Calculated properties

| Compound | Space group | Case | Functional | Remark | Result | experiment |
|---|---|---|---|---|---|---|
| In3Ni2(10-10) | P-3m1, trigonal | 11.3 Å film | DFT-PBE | - | density of states within about 0.2 eV of the Fermi level 0.495 states/eV per atom | - |
| BN | P-6m2, hexagonal | nanosheet, 2 layers | PW91 | - | hole mass (harmonic mean over directions) 1.256 m_e | - |
| TaLaBa2O6 | R-3, rhombohedral | Hf replacing Ta, 1 in 4 | DFT-r2SCAN | doubtful | net spin moment of the cell 0.000 μB; largest spin moment on one atom 0.000 μB | - |
| GaReBe4 | F-43m, cubic | Cd replacing Ga, 1 in 4 | WC | - | density of states within about 0.4 eV of the Fermi level 0.460 states/eV per atom | - |
| LiSi2N3(110) | Cmc21, orthorhombic | 4.6 Å film | HSE06@PBE | - | ionization potential 6.1 eV | - |
| rock-salt NaH | - | - | DFT-r2SCAN | - | lattice constant a 4.795 Å; density 1.446 g/cm³; mean distance to the nearest neighbour 2.398 Å; shortest distance between two atoms 2.398 Å | a = 4.89 Å (rock salt), density 1.39 g/cm³ (cubic) |
| In3ScO6 | R3, rhombohedral | - | SevenNet-0+D3(BJ) (machine-learned potential) | - | bulk modulus 161 GPa | - |
| Nb3TaSe8 | P2/m, monoclinic | neutral Se vacancy (site 3 of 4), 24-atom cell, from the pure elements | SevenNet-l3i5 (machine-learned potential) | - | formation energy 2.7 eV | - |
| Bi2LiKO6 | R3, rhombohedral | neutral Li-on-Bi antisite defect (site 2 of 2), 30-atom cell, from the pure elements | DFT-PBE | doubtful: it includes the strain energy of another functional's geometry | formation energy -1.3 eV | - |
| MoTiN2 | P-6m2, hexagonal | - | DFT-PBE | doubtful: it includes the strain energy of another functional's geometry | formation energy -1.1 eV/atom | - |
| B6P(0001) | R-3m, rhombohedral | 7.9 Å film | DFT-HSE06 | - | calculated smallest direct gap 2.160 eV | - |
| LaYO3 | R32 | (10-10) surface, 6.9 Å film | DFT-PBEsol | - | surface energy 0.9 J/m2 | - |
| Al12MoNbTi2 | Pmmm, orthorhombic | Ge replacing Al (site 5 of 6), 1 in 24 | DFT-PBEsol | - | lattice constant a 3.799 Å; lattice constant b 7.587 Å; lattice constant c 8.524 Å; mean distance from the doped site to its 12 nearest neighbours 2.794 Å; change in volume per atom -0.171 % | - |
| GaAl2B3N6 | Cm, monoclinic | - | mBJ | doubtful | electron effective mass 0.47 m_e | - |
| Cd2SeTe | P3m1 | P substituting for Te, 1 in 9 | DFT-PBE | doubtful: it includes the strain energy of another functional's geometry | substitution energy 1.6 eV | - |
| ZrSe3 | P21/m | neutral Se vacancy (site 2 of 3), 32-atom cell, Zr-rich | SevenNet-0 (machine-learned potential) | doubtful: it includes the strain energy of another functional's geometry | formation energy -1.0 eV | - |
| Al2In3As2P3 | Cm, monoclinic | - | DFT-PBE | - | hole mass (harmonic mean over directions) 0.400 m_e; energy of mixing from In3Al2As5 and In3Al2P5 in the Imm2 structure 6.774 meV/atom | - |
| SrBa3(110) | Fm-3m, cubic | 10.3 Å film | DFT-PBEsol | - | density of states within about 0.2 eV of the Fermi level 1.344 states/eV per atom | - |
| Hf2Li6O7 | C2/c, monoclinic | Y replacing Hf, 1 in 4 | DFT-HSE06 | doubtful | net spin moment of the cell 0.500 μB; largest spin moment on one atom 0.391 μB | - |
| half-Heusler NiTiSi(110) | - | 3.9 Å film | DFT-PBEsol | - | ionization potential 4.2 eV | - |
| ZnCd2SSe2(100) | I-4m2, tetragonal | 10.5 Å film | PBE+D3 | - | electron affinity 4.2 eV | - |
| Al2InN3 | P3m1, trigonal | neutral N vacancy (site 1 of 6), 36-atom cell | DFT-r2SCAN | - | mean outward shift of the defect site's first shell of neighbours 0.023 Å; largest shift of a host atom 0.549 Å | - |
| YRu2Si2 | I4/mmm | Ce substituting for Y, 1 in 5 | DFT-r2SCAN | - | substitution energy 0.2 eV | - |
| Bi4SbAs3Se6Te6 | Pm, monoclinic | - | PBE+D3(BJ) | - | energy of mixing from Bi2Sb2Se3Te3 and Bi2As2Se3Te3 in the Cm structure 2.293 meV/atom | - |
| Y2ScAlN4 | R-3m | (11-20) surface, 8.2 Å film | DFT-PBE | - | surface energy 2.1 J/m2 | - |
| thortveitite-type V2Cd2O7(110) | - | 11.1 Å film | DFT-r2SCAN | - | ionization potential 7.5 eV | - |
| PbZrSr2O6 | P4/mbm, tetragonal | - | SCAN | - | electron effective mass 0.33 m_e | - |
| Al2Ga2InSb5 | R3m, rhombohedral | Sn replacing Sb (next to 1 Al and 3 Ga), 1 in 20 | optB88-vdW | doubtful: it includes the strain energy of another functional's geometry | substitution energy 0.7 eV | - |
| MgNaAs | P4/nmm, tetragonal | neutral native As interstitial, 48-atom cell | DFT-PBEsol | doubtful | net spin moment of the cell 0.342 μB; largest spin moment on one atom 0.049 μB | - |
| TiSSe | P63mc, hexagonal | nanosheet, 2 layers | optB88-vdW | - | density of states within about 0.2 eV of the Fermi level 0.195 states/eV per atom | - |
| GaInP2 | Pmn21, orthorhombic | - | DFT-PBEsol | - | calculated smallest direct gap 0.922 eV | Ga0.5In0.5P (alloy, F-43m): band gap 1.85 eV (direct) |
| Ni2Cu3 | R-3m | Pt substituting for Ni, 12.5% Pt | DFT (LDA) | doubtful | net spin moment of the cell 0.005 μB; largest spin moment on one atom 0.001 μB | - |